Compound & Space group & System & Functional & Calculated band-gap energy [eV] & lab value \\
\hline
Hf2O8SiZr & I-4m2, tetragonal & +0.75% biaxial strain in the (001) plane & rev-vdW-DF2 & 4.3 & - \\
scandium(III) chloride (ScCl3) & - & two-dimensional crystal, on the lattice of FeCl3 & HSE03 & 4.9 & - \\
disodium metasilicate (Na2SiO3) & Cmc21, orthorhombic & - & GW (G0W0@PBE) & 6.8 & - \\
GaInO3 & R-3, rhombohedral & - & HSE06@PBE & 3.3 & GaInO3 (β-Ga2O3 type, C2/m): band gap = 3.3 eV (approximate) \\